Calculated properties

1. Li2InSbSe4 (space group I-4m2): PBEsol volume 21.7 Å³ per atom
2. Cu3Sc2InO6 (space group No. 12): MACE-MPA-0 (machine-learned potential) volume 13.6 Å³ per atom
3. RuPtAgAl6 (space group P4mm): r2SCAN volume 17.7 Å³ per atom
4. CdHg2Te3 (space group Cmc21): HSEsol volume 34.0 Å³ per atom